First-principles data

Within r²SCAN, BaCdAsF in P4/nmm is found to have a rigidity modulus of 28 GPa and a modulus of elasticity of 70 GPa. CeOF2 in P63/mmc was studied in r²SCAN, where its rigidity modulus equals 51 GPa and its modulus of elasticity equals 140 GPa. Within r²SCAN, cubic RbCaCl3 is found to have a rigidity modulus of 15 GPa and a modulus of elasticity of 37 GPa. MnHg in P4/mmm was studied in r²SCAN, where its rigidity modulus equals 20 GPa and its modulus of elasticity equals 54 GPa. LiAlO2 in Pmmn was studied in r²SCAN, where its rigidity modulus equals 123 GPa and its modulus of elasticity equals 294 GPa. HgGa2O4 in Fd-3m was studied in r2SCAN+rVV10, where its rigidity modulus equals 49 GPa and its modulus of elasticity equals 134 GPa. Within r²SCAN, KCdP in P63/mmc is found to have a rigidity modulus of 22 GPa and a modulus of elasticity of 55 GPa. HoAu4 in I4/m was studied in PBE, where its rigidity modulus equals 29.8 GPa and its modulus of elasticity equals 82 GPa. Within r2SCAN+rVV10, Na2Si(BO3)2 in R-3 is found to have a rigidity modulus of 74.2 GPa and a modulus of elasticity of 187 GPa. Within r²SCAN, W15Pd3In2 in P4/mmm is found to have a rigidity modulus of 109 GPa and a modulus of elasticity of 285 GPa. Within r²SCAN, rutile CrO2 in P42/mnm is found to have a rigidity modulus of 125 GPa and a modulus of elasticity of 321 GPa. Within r2SCAN+rVV10, Cs2AuICl6 in C2/m is found to have a rigidity modulus of 5 GPa and a modulus of elasticity of 13 GPa. Within r²SCAN, VMn2Zn in Fm-3m is found to have a rigidity modulus of 56 GPa and a modulus of elasticity of 141 GPa. Within r²SCAN, Ba2Pd4Ag3In3 in Pmm2 is found to have a rigidity modulus of 24 GPa and a modulus of elasticity of 65 GPa. TlRhTe2 in R-3m (no spin) was studied in r²SCAN, where its rigidity modulus equals 20 GPa and its modulus of elasticity equals 52 GPa. RbNaV2O6 in P-1 was studied in r²SCAN, where its rigidity modulus equals 10 GPa and its modulus of elasticity equals 27 GPa.